Simulation summary

Within HSE03, cubic hafnium oxide is found to have a calculated energy gap of 5.12 eV. As measured, HfO2 (phase not stated) has a band gap of 5.78 eV.

Within PBE, tetragonal Hf3VO8 in P-4m2 is found to have a volume of 10.9 Å3/atom.

Within PET-OMat-S (machine-learned potential), nevskite (bismuth monoselenide) (remark: doubtful: it includes the strain energy of another functional's geometry) is found to have an E_form of -0.30 eV/atom. In the lab, BiSe (P-3m1) shows a formation enthalpy of -46.1 kJ/mol (298.15 K).

Y2In3N5 in Immm was studied in LDA, where its calculated minimum direct band gap equals 0.318 eV.

orthorhombic titanium orthosilicate in Cmmm (-1% uniaxial strain along [001]) was studied in PBE, where its volume equals 9.3 Å3/atom.

tetragonal BaSnHf2O6 in P4/mmm was studied in LAK, where its direction-averaged hole mass m_h (harmonic mean) equals 0.566 mₑ.

A sheet of InS (+3.2% uniaxial strain in its plane, at right angles to a shortest lattice vector, other dimensions held) was studied in LDA, where its average electron effective mass equals 0.21 mₑ.

Co2Pd2SiGe in P-6m2 was studied in PBEsol (remark: not the ground state), where its magnetic moment equals 0.17 μB/atom.

orthorhombic ordered Sn0.5Si0.5O2 in Cmmm (-0.5% biaxial strain in the (001) plane) was studied in PBE0@PBE, where its calculated energy gap equals 4.85 eV.

Heusler MnFe2Al (+2.4% uniaxial strain along [110]) was studied in CHGNet 0.3.0 (machine-learned potential) (remark: not the ground state), where its volume equals 11.4 Å3/atom.

monoclinic HfZrTi2O8 in Pm was studied in GLLB-SC, where its calculated minimum direct band gap equals 4.948 eV.

Within PBE, cubic TiPdAgIn in F-43m is found to have a calculated energy gap of 0.00 eV.

NiMgTi2O6 in R3 was studied in PBEsol (remark: doubtful), where its direction-averaged hole mass m_h (harmonic mean) equals 2.212 mₑ.

Within PBE, tetragonal ordered Hf0.4Zr0.6O2 in I4/mmm (+3% biaxial strain in the (001) plane) is found to have a direction-averaged hole mass m_h (harmonic mean) of 0.711 mₑ and an average in-plane stress (tensile positive) of 16.14 GPa.

orthorhombic Li2Sr2CTe in Pmn21 (+1.6% uniaxial strain along [100]) was studied in PBE (remark: doubtful), where its average electron effective mass equals 0.23 mₑ.

Within optB86b-vdW, Sn2SrCaTi4O12 in I4/mmm is found to have a calculated minimum direct band gap of 1.458 eV.